r2SCAN+rVV10 run on polar orthorhombic (Pca21) HfO₂, (101) thin film under +3% biaxial strain finished: ⟨Z*⟩ of Hf = 5.21 e, ⟨Z*⟩ of O = -2.60 e
r2SCAN+rVV10 with HSE06 band edges run on AlSb, carbon-on-antimony substitution (C_{Sb}), Δμ_i = 0 for all elements, relative to the elemental phases (remark: not checked against measurements) finished: formation energy with the Fermi level at midgap = 1.66 eV, equilibrium charge state for a mid-gap Fermi level = -1 e
harmonic transition-state theory on optB88-vdW//rev-vdW-DF2 run on reaction Ru(C2H5)Cp(CO)2* → Ru(C2H5)Cp(CO)* + CO* on Ru(0001) precovered with 3.1 C2H5 per nm², 1.59 nm² of surface per periodic cell (remark: the same calculation in rev-vdW-DF2 missed its lab check on clean surfaces' barriers; the barrier may be too high, as the path starts above the reactants' lowest state; may be too fast, as any rise to the separated fragments isn't counted) finished: log10 of the forward rate constant in s⁻¹ at 200 °C = 9.5, log10 of the forward rate constant in s⁻¹ at 300 °C = 10.2, log10 of the forward rate constant in s⁻¹ at 400 °C = 10.7, log10 γ (reaction probability per gas-phase collision with the surface, no blocking by the layer, 300 °C) = 0.0
r2SCAN+rVV10//rev-vdW-DF2 run on W((CH3)3CN)(N(CH3)2) adsorbed on W(110) (remark: the same calculation in rev-vdW-DF2 missed its lab check) finished: formation energy taking W(s), CH₄(g), NH₃(g) and H₂(g) as the reference states = 2.71 eV
a mean-field microkinetic model on r2SCAN+rVV10//rev-vdW-DF2 (worse than guessing on published processes) run on thermally driven ALD of NiAl by alternating exposure of the mixed aluminum/nickel-terminated NiAl(110) surface to Ni(PF₃)₄ and then Al(CH₃CH(CH₂)CH₃)3, doses: 10 Pa for 2 s then 100 Pa for 10 s, with 5 s purges (remark: this model missed its lab check; no growth of NiAl, with solid C favoured; that may be false, as this functional puts deposition too far uphill; not yet steady) finished: net Al deposition per ALD cycle at 300 °C = 0.00 atoms/nm², net Ni deposition per ALD cycle at 300 °C = 0.00 atoms/nm²
r2SCAN on r2SCAN+rVV10 geometries run on clean NiSi(010) surface (indexed in Pnma with b as the shortest axis), surface Si atom (bonded to 4 Ni and Si, and to Si of the adsorbate; 0.1 Å above the adsorbate-free surface's top heavy atom) beside reacted trisilylamine (split into H7NSi3 (on Ni and Si), H (on Si) and H (on Ni)), θ = 0.89 nm⁻² (remark: the thin slab distorts; the surface is metastable, as it has a lower form; other products may be lower) finished: Bader charge on Si in the ground state = 0.47 e, net Bader charge of the core-ionized silicon atom, core-hole charge included = -0.64 e
r2SCAN+rVV10 run on initially unpassivated RuAl(110) with oxygen adsorbed to an areal density of 8.0 atoms/nm², simulation cell with a 1.00 nm² cross-section parallel to the surface (remark: a rebuilt layer, which a real surface needn't reach; r2SCAN+rVV10's magnetism here may be an artefact) finished: Q_Bader (mean, before modification) of surface Ru that ends up bonded to 1 added O = -1.83 e, mean net atomic charge (Bader) after modification, surface Ru with 1 added O neighbors = -0.31 e, average initial length of the Ru–Al back bonds left unbroken by the modification, for surface Ru atoms that bond to 1 added O = 2.577 angstrom, mean d(Ru–Al) of intact back bonds, post-modification, surface Ru with 1 added O = 2.740 angstrom
HSE06 on r2SCAN geometries run on a-InGaZnO (In:Ga:Zn = 1:2:1), O atom (bonded to 1 In and 2 Ga; 3.98 Å from the defect) at an O vacancy holding one H (charge -1; as H on metal; the missing O was bonded to 1 In, 2 Ga and 1 Zn; nearest metals Ga at 1.6 Å, In at 1.8 Å, Ga at 2.1 Å, Zn at 2.6 Å and Zn at 3.6 Å) (remark: such values missed their lab check; a learned potential made the glass; metals trap two of the electrons, and in HSE06 such forms are almost never as stable as charge +1) finished: ¹⁷O quadrupolar coupling constant C_Q = 5.73 MHz
HSE06 run on GaN, gallium-on-nitrogen antisite defect (Ga_{N}), spin-polarized, total moment 2 μB at charge state 0 and 1 μB at charge state -1 finished: generalised configuration coordinate offset ΔQ between the 0 and -1 charge states = 1.83 amu^½ Å, maximum atomic displacement between charge states 0 and -1 = 0.11 angstrom
r2SCAN run on Σ57 (227)[1-10] symmetric tilt grain boundary in fcc Ir finished: largest interstitial void radius, measured to the nearest nucleus = 2.14 angstrom
transition-state theory on ωB97M-V//r2SCAN+rVV10 with a CCSD(T) cluster correction run on amorphous SiO2 with 4.1 OH per nm², reaction O-H* + (O)2SiCl2* → (O)3SiCl* + HCl (later ligand exchange; following O-H* + SiCl4 → O-SiCl3* + HCl and then O-H* + O-SiCl3* → (O)2SiCl2* + HCl; the grafted Si is bonded to two O of the surface), 1.45 nm² cell (remark: r2SCAN+rVV10 missed its lab check on barriers; a higher saddle may lie on the way; may be largely strain; one patch of a glass that a learned potential made) finished: lg(k/s⁻¹) at 100 °C = -15.1, lg(k/s⁻¹) at 200 °C = -9.4, lg(k/s⁻¹) at 300 °C = -5.6, lg(k/s⁻¹) at 400 °C = -3.0
r2SCAN run on unsaturated bond on a Si atom bonded to three C atoms, close to the interface of Al₂O₃ on 4H-SiC(0001), 0.9 Å into the 4H-SiC from interface 1, the Si face, (0001), of 4H-SiC against Al2O3, total charge +1, reaction: Si-H + H on an anion → bare Si + H2 (remark: one path at one site in one model; the end was held apart, and is no minimum; the H2 is bound to the site; the same calculation in HSE06 missed its lab check) finished: energy of the final state relative to the neutral dangling bond alone, H2 in the gas and a hole at the valence edge of 4H-SiC = -1.01 eV
PBE0-D3(BJ) on r2SCAN+rVV10 geometries run on amorphous-phase HfSiO₄, one Kr atom (remark: not checked against measurements; a learned potential made the glass) finished: solution energy at the most stable site (relative to the free gas, negative if bound, median of 5 cells) = -0.19 eV
scalar-relativistic ωB97M-V run on an isolated pair of neutral Be and Ru atoms, lowest electronic state found, relative to the separate atoms (remark: not checked against measurements) finished: interaction energy at a separation of 0.4 Å = 725.0 eV, interaction energy at a separation of 0.45 Å = 520.7 eV, interaction energy at a separation of 0.5 Å = 382.9 eV, interaction energy at a separation of 0.6 Å = 219.3 eV, interaction energy at a separation of 0.7 Å = 130.4 eV, interaction energy at a separation of 0.8 Å = 77.79 eV
PBE0-D3(BJ)/SMD//B3LYP-D4 with no outer waters and a literature proton hydration energy run on ionization equilibrium [InCl₂(H₂O)₄]⁺ ⇌ H⁺ + [InCl₂(OH)(H₂O)₃] in aqueous media (remark: the same calculation in ωB97M-V/SMD missed its lab check; the method's mean absolute error on like measurements is 4.1 log units) finished: −log₁₀ K_a (T = 25 °C) = 5.8
r2SCAN run on a-InGaZnO (In:Ga:Zn = 2:1:1), O atom (bonded to 3 In and 1 Ga; 3.89 Å from the defect) at interstitial H (charge +1; as a hydroxyl; nearest metals Ga at 2.4 Å, In at 2.5 Å, Zn at 2.6 Å, In at 2.6 Å and Zn at 3.0 Å) (remark: not checked against measurements; a learned potential made the glass; without the cell's charged background, about 0.2 eV higher per unit of positive charge; with the core hole its sign may differ) finished: O 1s binding energy shift without final-state effects, relative to the O average in the defect-free film = 0.53 eV, initial-state oxygen 1s core-electron binding energy minus that of the same atom without the defect = 0.06 eV
r2SCAN+rVV10 run on H-terminated Si(111) (one H per surface Si atom), etch step (*Si)GeI3 → *SiI + GeI2(g) (GeI2 leaving), computational cell spanning 1.15 nm² in the surface plane finished: change in surface-normal dipole per cell at the TS vs. the pre-reaction surface (outward positive) = -0.15 e Å, Hirshfeld charge on the reacting Si atom at the transition state = 0.07 e, Hirshfeld charge on the reacting Ge atom at the transition state = 0.15 e, Hirshfeld charge on the reacting I atom at the transition state = 0.01 e, post-reaction outward dipole of the simulation cell minus that of the pre-reaction surface (any gas-phase product excluded) = 0.22 e Å
r2SCAN+rVV10 run on a parallel bilayer of boron phosphide on WS2 in AbA Bc stacking, sites lettered from the bottom, anions in capitals, strained to a common lattice (remark: not checked against measurements) finished: interlayer spacing d (between the facing atomic planes) = 3.384 angstrom, electrostatic potential of the top vacuum region relative to the bottom one = 142.0 mV, rigid-layer shear (C) mode frequency = 27.9 cm-1, ω_LBM (rigid layers) = 55.0 cm-1, transferred electron density Δn (bottom layer → top layer) = -6.45 ×10¹² cm⁻²
HSE06-D3//r2SCAN+rVV10 run on adsorbed F₂ on β-Si₃N₄(0001) terminated with 6.0 F plus 6.0 NH per nm², coverage 0.67 per nm², reacted: split into F (on N) and F (on Si), 1 F-F bond opened (remark: not checked against measurements; other products may be lower) finished: reaction energy for chemisorption from the gas, with reaction at the surface (negative = exothermic) = -2.01 eV
r2SCAN+rVV10 run on MgCl₂(101̄4) surface, ligand transfer Cl* + H(Me2amd) → Me2amd* + HCl (Me2amd = N,N'-dimethylacetamidinate), which hands Me2amd to a top Mg atom (originally bonded to 5 Cl), simulation cell with a 1.56 nm² cross-section parallel to the surface (remark: the product has a lower form) finished: product-state length of the new N-Mg bond = 2.04 angstrom
PBEsol run on non-polar orthorhombic (Pbcn) Hf0.5Zr0.5O2 with Gd on 3.12% of the cation sites and Ta on 3.12% of the cation sites, stress-free, one quasi-random Hf15Zr15GdTaO64 cell (remark: not checked against measurements) finished: shortest axis of the pseudocubic unit cell = 4.956 angstrom, median of the three pseudocubic lattice parameters = 5.202 angstrom, length of the longest pseudocubic cell edge = 5.696 angstrom
r2SCAN run on a-InGaZnO₄ at a low density of 5.53 g/cm³, O atom (bonded to 1 In, 1 Ga and 2 Zn; 2.71 Å from the defect) at an O vacancy holding one H (charge +1; as H on metal; the missing O was bonded to 1 Ga and 3 Zn; nearest metals Ga at 1.9 Å, Zn at 2.1 Å, Zn at 2.7 Å, Zn at 3.3 Å and Zn at 3.4 Å) (remark: such values missed their lab check; a learned potential made the glass) finished: ¹⁷O quadrupolar coupling constant C_Q = 2.73 MHz, η_Q = 0.47
a collision-limit estimate on ωB97M-V//PBE0-D3(BJ) with Lindemann falloff run on the gas-phase reaction Pt(CH3)3Cp → Pt(CH3)3 + Cp (remark: not checked against measurements) finished: log10 of an upper bound on the rate constant in s⁻¹ at 300 °C, in 100 Pa of N₂ = -7.5
HSE06 on r2SCAN geometries run on amorphous InZnO_x (In/Zn = 1/3), H atom (of a hydroxyl; nearest O at 0.972 and 2.11 Å; its O has Zn at 2.12 Å (which has 5 O), Zn at 2.14 Å (4 O), In at 2.25 Å (5 O)) at an O vacancy holding two H (charge +2; as one H on metal and a hydroxyl; the missing O was bonded to 1 In and 3 Zn; nearest metals Zn at 2.0 Å, Zn at 2.3 Å, Zn at 2.4 Å, In at 2.4 Å and Zn at 3.2 Å) (remark: such values missed their lab check, which had only other elements; a learned potential made the glass) finished: ²H C_Q = 0.277 MHz, η_Q = 0.04